Calculated properties

formula & symmetry & case & method & remark & result \\
\hline
β-Si$_{3}$N$_{4}$(0001) terminated with 6.0 NH$_{2}$ and 6.0 NH groups per nm² & - & reaction N-H* + SiHMe(OEt)2 → N-SiHMe(OEt)* + EtOH (first ligand exchange), 1.50 nm² supercell & transition-state theory on r2SCAN+rVV10 & this method missed its lab check on barriers; a higher saddle may lie on the way & log10 of the rate constant (s⁻¹) for reaction from the adsorbed state at 100 °C -4.8; log10 of the rate constant (s⁻¹) for reaction from the adsorbed state at 200 °C -1.3; log10 of the rate constant (s⁻¹) for reaction from the adsorbed state at 300 °C 1.0; log10 of the rate constant (s⁻¹) for reaction from the adsorbed state at 400 °C 2.6 \\
the gas-phase abstraction SiHCl3 + F → SiCl3 + HF & - & - & ωB97X-D3(BJ) & - & R_Si–H (reacting bond in reactant 1) 1.47 Å; MBO(Si–H) for the reacting bond in the first reactant 0.94; Hirshfeld atomic charge on silicon in reactant 1 0.35 e \\
O vacancy with added Cl near the amorphous HfO$_{2}$/amorphous InGaZnO$_{4}$ interface & - & within non-crystalline HfO$_{2}$, 5.7 Å from interface no. 1 & r2SCAN & one site in one model; a metastable level in HSE06; the passivant doesn't stay bonded at the defect; the defect moves or rebonds away from this site; includes a wider rearrangement of the stack; its depth differs with its charge; the same calculation in HSE06 missed its lab check & (+3/+2) charge transition level above the VBM of amorphous InGaZnO$_{4}$ 0.92 eV \\
hydroxylated monoclinic ZrO$_{2}$ (-111) facet with 4.5 μ-OH groups per nm² & - & N atom (in C6H17HfN2O; bonded to 2 C and Hf) of the adsorbed product of the step O-Hf(NEtMe)3* + H2O → O-Hf(NEtMe)2(OH)* + HNEtMe (earlier: Hf(NEtMe)4 binds at O-H and loses NEtMe as HNEtMe), adsorbed at a surface density of 0.75 × 10¹⁴ per cm² & HSE06 ΔSCF on r2SCAN+rVV10 geometries & its lab check passed, but had no case like this; the product may have lower forms & N 1s binding energy (referenced to the vacuum level of the adsorbate-free surface, calibrated to one measured line) 402.27 eV \\
N out-diffusion at the Mo(111) surface & - & adsorbate density 5.8 N nm⁻² (3/cell), subsurface-to-surface path of the weakest-bound atom between its lowest-energy sites, initial depth up to 2.15 Å, remaining adsorbates on the surface & r2SCAN+rVV10 + harmonic transition-state theory on rescaled rev-vdW-DF2 geometries and vibrations & not checked against measurements & log₁₀(k/s⁻¹) at 200 °C -3.1; log₁₀(k/s⁻¹) at 300 °C -0.3; log₁₀(k/s⁻¹) at 400 °C 1.7 \\
Ca/Nb co-substituted Pca2₁ ZrO$_{2}$ (Ca on 3.12% of cation sites, Nb on 6.25% of cation sites) & - & σ = 0, Zr$_{29}$Nb$_{2}$CaO$_{64}$ SQS (one configuration), homogeneous P reversal through P4_2/nmc & r2SCAN+rVV10 & not checked against measurements & polarization switching barrier 36.9 meV per formula unit; energy difference between the reversed and initial states at fixed dopant positions -3.1 meV per formula unit; half of the polarisation reversal 2P_s along the c-axis 53.9 μC cm⁻² \\
4H-SiC & P63mc & O on C's site next to interstitial H, on the quasi-cubic site of C, net spin 0 μB at charge +1 and 1 μB at charge 0, in a metastable form at charge +1 & r2SCAN & from an extrapolated curve; such values missed their lab check & E(q = 0, R$_{eq}$ of q = +1) − E(q = 0, R$_{eq}$ of q = 0) 0.30 eV; Huang–Rhys S of the final charge state 0 after a vertical transition at the geometry of charge state +1 5.7 \\
GaP & - & $\mathrm{Nb_{Ga}}$ defect, charge +1, spin 1/2, about D2d symmetry, nucleus: Ga with 4 P at 2.36 Å, 7.72 Å from the atom with the most spin, mean of 8 alike & PBEsol on HSE06 geometries & - & N↑ − N↓ in the atom's Voronoi cell 0.001 electrons \\
ligand-exchange intermediate for Ta(CH$_{3}$)$_{3}$Cl$_{2}$(g) + Zn(C$_{2}$H$_{5}$)$_{2}$(g) → Ta(C$_{2}$H$_{5}$)(CH$_{3}$)$_{2}$Cl$_{2}$(g) + Zn(C$_{2}$H$_{5}$)(CH$_{3}$)(g) & - & S = 0, old bonds retained and new bonds formed, not on the reaction path & ωB97X-D3(BJ) & - & distance between the Zn and C atoms that become bonded in the reaction 2.23 Å; Zn-C Mayer bond order (bond formed by the reaction) 0.35 \\
Zn-Hf co-doped wurtzite AlN with 16.7% Zn and 16.7% Hf on the cation sites & - & (0001) film, -2% biaxial strain, Al$_{32}$Zn$_{8}$Hf$_{8}$N$_{48}$ SQS cell, homogeneous polarization switching via the h-BN-like structure & HSE06 on r2SCAN+rVV10 geometries & not checked against measurements & polarization switching barrier 457.9 meV per formula unit \\
ferroelectric orthorhombic HfO$_{2}$ & - & $\mathrm{Si_{Hf}}$-$\mathrm{Si_{Hf}}$ pair, charge +1, spin 1/2, about C1 symmetry, nucleus: Hf with 7 O at 2.09 to 2.26 Å, 3.71 Å from the atom with the most spin & PBEsol on HSE06 geometries & a lower, rearranged state exists; the electron may be partly the host's own & N↑ − N↓ in the atom's Voronoi cell 0.001 electrons \\
H-terminated Si(100)-(2×1) (one H per dimer atom) & - & F atom (bonded to Si of the surface) of adsorbed atomic F, adsorbed at a surface density of 0.85 × 10¹⁴ per cm² & PBEsol ΔSCF on r2SCAN+rVV10 geometries & not checked against measurements; a bond of the surface opens & E$_{B}$(F 1s) − E$_{B}$(F 1s, F bonded to H in HF gas) -4.19 eV \\
non-crystalline In-Ga oxide of metal composition In:Ga = 2:1 & - & O atom (bonded to 2 In and 1 Ga at 1.92 to 2.13 Å) (the lower in coupling of 2 such), undefected host, quenched structure no. 3 & r2SCAN & such values missed their lab check; a learned potential made the glass & C_Q(¹⁷O) 4.71 MHz; asymmetry parameter η of the electric field gradient tensor 0.38 \\
low-cristobalite SiO$_{2}$(101) carrying 4.9 single (Q³) SiOH groups per 100 Å² & - & reaction Y-O-H* + SiH(NMe2)3 → Y-O-SiH(NMe2)2* + HNMe2 (next cycle's ligand exchange; following O-H* + YCp3 → O-Y(C5H5)2* + CpH and then O-Y(C5H5)2* + H2O → O-Y(C5H5)(OH)* + CpH and then O-Y(C5H5)(OH)* + H2O → O-Y(OH)2* + CpH; the grafted Y is bonded to three O and one OH of the surface), 1.63 nm² supercell & r2SCAN+rVV10 & a surface group had already gained or lost an atom, unlike in the equation; the reference surface relaxed to a lower form; the starting fragment isn't quite the equation's; charges from the smooth valence density & effective Bader charge at the TS geometry of the O atom taking part in the reaction -1.48 e; effective Bader charge at the TS geometry of the H atom taking part in the reaction 0.60 e; effective Bader charge at the TS geometry of the Si atom taking part in the reaction 3.04 e; effective Bader charge at the TS geometry of the N atom taking part in the reaction -1.42 e \\
N on O's site with added H near the interface of amorphous Al2O3 on bixbyite In2O3(001) & - & 7.2 Å into the bixbyite In2O3 from interface 1 & HSE06 & one site in one model; the defect moves or rebonds away from this site; an unsure charge correction; the passivant doesn't stay bonded at the defect; includes a wider rearrangement of the stack; its depth differs with its charge; not checked against measurements & hydrogen binding energy (positive when bound, relative to the free atom) for a charge-conserving reaction at q = +5 4.35 eV; H removal energy referenced to the free atom at E$_{F}$ = (E$_{c}$ + E$_{v}$)/2 of bixbyite In$_{2}$O$_{3}$ (positive if bound) 3.75 eV \\
non-crystalline In–Ga–Zn oxide with [In]:[Ga]:[Zn] = 1:1:4 & - & Zn atom (bonded to 4 O; 3.89 Å from the defect) at an O vacancy (charge 0; the missing O was bonded to 2 Ga and 2 Zn; nearest metals Ga at 1.5 Å, Ga at 1.6 Å, Zn at 2.5 Å, Zn at 2.8 Å and Zn at 3.3 Å) & LAK on r2SCAN geometries & such values missed their lab check; a learned potential made the glass; includes a lasting rearrangement of the glass & C_Q(⁶⁷Zn) -11.4 MHz \\
wurtzite GaN & P63mc & Tc on Ga's site, charge +2, spin 1, about C3v symmetry, nucleus: Ga with 4 N at 1.94 to 1.96 Å, 5.53 Å from the atom with the most spin, mean of 3 alike & HSE06 & the isotropic part lacks core polarization & smallest-magnitude principal value of the ⁶⁹Ga hyperfine tensor 0.75 MHz; intermediate-magnitude principal value of the ⁶⁹Ga hyperfine tensor 0.76 MHz; principal value of A(⁶⁹Ga) with the greatest magnitude 1.18 MHz \\
ZnO & - & $\mathrm{Os_{Zn}}$ defect, charge +3, spin 1/2, about Cs symmetry, nucleus: Zn with 4 O at 1.95 to 2.08 Å, 3.43 Å from the atom with the most spin & r2SCAN on HSE06 geometries & the isotropic part lacks core polarization & a$_{iso}$(⁶⁷Zn) 9.12 MHz; axial component (A∥ − A$_{iso}$)/2 of the ⁶⁷Zn hyperfine tensor 0.97 MHz \\
gas-phase reaction MoO2Br2 + Si(NH2)(OSiH3)3 → MoO(OSi(OSiH3)3)(NH2)Br2 & - & second reactant: a molecular model of an amino group on oxide; surface modeled: silicon oxynitride & ωB97X-D3(BJ) & the new group bends back onto the metal, which a surface may not allow & entropy of reaction at 298 K and 1 bar -222.9 J/(mol K); ZPE contribution to the enthalpy of reaction 7.9 kJ mol⁻¹ \\
AlN & - & $\mathrm{Ir_{Al}}$ defect, q = -1, S = 3/2, n$_{def}$ = 1×10²⁰ cm⁻³, without phonon–carrier scattering, orientational average & PBEsol (partly with r2SCAN force constants) + T-matrix and Boltzmann transport & the same calculation in r2SCAN missed its lab check on dopants that give free carriers; the defect's scattering is probably a little low; leaves out scattering by the defect's spin or reorientation & phonon thermal conductivity at 300 K with mean free paths limited to 20 nm by boundary scattering 27.1 W m-1 K-1; phonon thermal conductivity at 300 K with mean free paths limited to 100 nm by boundary scattering 54.5 W m-1 K-1; phonon thermal conductivity at 300 K with mean free paths limited to 1000 nm by boundary scattering 81.6 W m-1 K-1 \\
bixbyite In2O3 & Ia-3 & As on O's site, net spin 1 μB at charge +4 and 0 μB at charge +3 & DD-r2SCAN & it has rearranged away from the named sites; one charge is never the lowest (negative U); such values missed their lab check & vertical emission energy for radiative electron capture at charge state +4 0.54 eV; vertical absorption energy for exciting an electron from the defect at charge +3 to the conduction band 2.59 eV \\
gaseous AlFCl2 & - & name: dichlorofluoroaluminium & binary-encounter-Bethe (BEB) theory on G0W0 levels//ωB97X-D3(BJ) & not checked against measurements & total EI cross section (200 eV) 7.61 Å²; total EI cross section (500 eV) 4.49 Å²; total EI cross section (1000 eV) 2.73 Å² \\
monoclinic Ga$_{2}$O$_{3}$ & - & $\mathrm{Ti_{Ga}}$-$\mathrm{Li_{Ga}}$ pair, charge +2, spin 3/2, on the Ga site with 4 O at a mean 1.84 Å and the Ga site with 6 O at a mean 2.00 Å, about Cs symmetry, nucleus: Ti with 6 O at 1.88 to 2.13 Å, part of the defect, 3.65 Å from the atom with the most spin & HSE06 & the ground state is unsure & N↑ − N↓ in the atom's Voronoi cell -0.001 electrons; d contribution to the site's PAW-sphere spin magnetisation -0.001 electrons \\
ZrSiO4 & I41/amd & interstitial H next to interstitial H, charge 0, C2 symmetry, local vibrational mode: the 2nd highest of 2, mainly a rattling of the whole H2 molecule & HSE06 at r2SCAN's lattice & - & harmonic vibrational frequency 1192 cm⁻¹ \\